Calculated properties

HSE gives Co6Ta5W in Immm, #71 a theoretical band gap Eg of 0.00 eV.

HSE predicts that IrNi3Ru6Al2 in P3m1 has a theoretical band gap Eg of 0.00 eV.

HSE12s predicts that CrB in Cmcm (+1.5% shear strain between [001] and [010]) has a theoretical band gap Eg of 0.00 eV. Measurements on unstrained CrB (orthorhombic, Bf type, Cmcm) find a band gap of 0 eV (metallic, no gap).

r²SCAN0 gives Cd3S3TeZn in P3m1, #156 (at p = 2 GPa) a theoretical band gap Eg of 1.59 eV.

PBEsol+SOC gives FeGa2Al6 in P-62m (spins up-up-down) a theoretical band gap Eg of 0.00 eV.

DFT-LDA predicts that SrScFe4Ge4 in C2/m has a theoretical band gap Eg of 0.00 eV.

r²SCAN+rVV10 predicts that Te4TiZr in P2/m, #10 (ε_biax = +1.2% in the (100) plane) has a theoretical band gap Eg of 0.00 eV.

PBEsol+D3 predicts that C7H9N in Fdd2, #43 (at p = 0.5 GPa) has a theoretical band gap Eg of 3.78 eV.